adsorbate-free W(110) against non-crystalline Si3N4 with 4.3 NH2 and 4.3 NH per square nanometre, initial uptake of Mo(CO)6 after the inhibitor pyrrole (100 Pa; a full layer wherever it stays), partial pressure of the precursor: 10 Pa
functional: transition-state theory on optB88-vdW//r2SCAN+rVV10 (no better than guessing on published processes)
remark: r2SCAN+rVV10 missed its lab check on sticking probabilities; first steps on ideal surfaces, not a film's selectivity; one patch of a glass that a learned potential made; the slab has a lower form; this approach missed its lab check on selectivity; uptake on Si3N4 is rough; uptake on W(110) is rough
log10 of the ratio of the uptake rate on W(110) to that on Si3N4 at 150 °C: -7.3
log10 of the ratio of the uptake rate on W(110) to that on Si3N4 at 250 °C: -6.4
log10 of the ratio of the uptake rate on W(110) to that on Si3N4 at 350 °C: -6.0